Simulation summary

barium niobium tin oxide (Ba2NbSnO6) (space group Fm-3m, #225) by r²SCAN (remark: doubtful: the cell and its end members may not have kept one structure) -> energy of mixing from BaNbO3 and BaSnO3 in the Pm-3m structure 75.81 meV/atom